Computed values

Crystal & Symmetry & Case & Functional & Nearest-neighbor distance of S in the bulk [angstrom] & Lowdin charge of S, bulk [e] \\
\hline
Mo (molybdenum) & Im-3m, no. 229 & S on Mo's site at the 1/2⟨111⟩ 71° mixed dislocation, b = 1/2⟨111⟩, line direction ⟨111⟩, slip plane (110), defect spacing of 8.1 Å along the line & DFT (PBEsol) & 2.65 & -0.08 \\